DFT results

- ordered PbS$_{0.4}$Se$_{0.6}$ (space group I4/mmm): AM05 (remark: doubtful: the gap is so narrow that the bands may be inverted) m$_e$* 0.12 m0